Computed values

triclinic Ge2AsPSe2 in #2 was studied in rVV10, where its maximum zone-centre vibrational frequency of the computational cell equals 322.3 1/cm and its formation energy referenced to the C2/m phases of GeAsSe and GePSe equals 3.948 meV per atom.